Calculated properties

| crystal | symmetry | case | experiment | method | remark | result |
|---|---|---|---|---|---|---|
| rhombohedral ScZrFe₃Ru | R3m | - | - | GGA-PBEsol | - | magnetic moment per atom 0.78 μB/atom |
| monoclinic YPSe₃ | P2₁/c | - | - | r²SCAN+rVV10 | - | ρ 4.74 g/cm3; E_hull (compound itself excluded from the hull) 43 meV/atom; cohesive energy E_c 4.31 eV/atom |
| monoclinic ZrBr₄ | P2/c | - | - | r²SCAN+rVV10 | - | modulus of rigidity (G) 8 GPa; E-modulus 19 GPa |
| monoclinic PtIrBr₇ | P2₁/c | - | - | PET-MAD, harmonic, on a structure that the potential relaxed and DFT didn't | - | lowest zone-center optical phonon frequency (MLIP, imaginary shown as negative) 30 cm^-1; ML-potential frequency of the top Gamma-point phonon excluding the LO shift 237 cm^-1; lowest vibrational wavenumber among modes that double the unit cell (machine-learned force field, negative when imaginary) 15 cm^-1; MLIP minimum phonon frequency ω_min (negative if imaginary, otherwise 0) 0 cm^-1; phonon ω_max (MLIP) 239 cm^-1; MLIP-predicted mean phonon wavenumber 132 cm^-1 |
| Nb8Co4C9 | C2/m | - | - | GGA-PBEsol | - | magnetic moment per atom 0.00 μB/atom |
| monoclinic PdNbO₄ | P2₁/c | - | - | r²SCAN | - | V/N 11.6 Å³/atom |
| hexagonal SrAuAs | P6₃/mmc | - | - | r²SCAN+rVV10 | - | magnetic moment per atom 0.00 μB/atom |
| trigonal InTiN₂ | P3 | - | - | r²SCAN | - | ρ 6.11 g/cm3; E_hull (compound itself excluded from the hull) 111 meV/atom; cohesive energy E_c 5.09 eV/atom; DOS at E_F 0.19 per eV per atom |
| ZnMn4O5 | P63mc | (10-10) surface | - | r²SCAN+U | - | ionization potential (IP) 3.93 eV |
| orthorhombic Zr₂SiN₄ | Pnma | - | - | r²SCAN | - | ρ 5.47 g/cm3; E_hull (compound itself excluded from the hull) 263 meV/atom; cohesive energy E_c 6.40 eV/atom |
| SrGa2GeN4 | Cc | - | - | r²SCAN | - | ρ 5.69 g/cm3; E_hull (compound itself excluded from the hull) 54 meV/atom |
| monoclinic SrV₂O₄Se₂ | P2₁ | - | - | r²SCAN | - | heat of formation -2.24 eV/atom |
| monoclinic AuSbTe₃ | C2/m | spin-paired calculation | - | r²SCAN+rVV10 | - | ρ 8.39 g/cm3; cohesive energy E_c 2.87 eV/atom; DOS at E_F 0.499 per eV per atom |
| rhombohedral B₄CN₄ | R3̄c | - | - | r²SCAN | - | ρ 2.18 g/cm3; E_hull (compound itself excluded from the hull) 59 meV/atom; cohesive energy E_c 6.87 eV/atom |
| monoclinic ordered Ba₀.₄Ca₀.₆O | C2/m | - | - | r²SCAN | - | heat of formation -2.98 eV/atom |
| orthorhombic SrF₂ | Amm2 | (140) surface plane | SrF2 (fluorite, Fm-3m): surface energy = 0.356 J/m² (controlled cleavage) | r²SCAN | - | E_surf 0.71 J/m² |
| monoclinic Ta₂CuB₂ | P2/c | - | - | r²SCAN | - | V/N 11.4 Å³/atom |
| monoclinic Sr₃Ca₂HgO₆ | C2/m | spin-paired calculation | - | r²SCAN | - | ρ 5.72 g/cm3; cohesive energy E_c 4.85 eV/atom |
| monoclinic Cs₄Cu₅ZnHf₂F₂₄ | C2/m | - | - | r²SCAN+U | the magnetic order is undecided | maximum local magnetic moment 0.80 Bohr magnetons; saturation magnetisation μ_0M_s 0.02 T; min(E_non-FM) − E_FM -23 meV per magnetic atom |
| rhombohedral ordered BeZr₀.₅Ti₀.₅O₃ | R3̄ | - | - | r²SCAN | - | V/N 9.8 Å³/atom |
| rhombohedral HfV(BO₃)₂ | R3̄ | - | - | r²SCAN+U | - | magnetic moment per atom 0.00 μB/atom |
| trigonal Zn₃NiTe₅ | P3 | - | - | r²SCAN+rVV10 | - | V/N 26.7 Å³/atom |
| trigonal Li₂CrNb₂S₆ | P3̄m1 | - | - | r²SCAN+rVV10 | - | magnetic moment per atom 0.00 μB/atom |
| Heusler Rh2MnSn | Fm-3m | - | - | r²SCAN | - | modulus of rigidity (G) 69 GPa; E-modulus 185 GPa |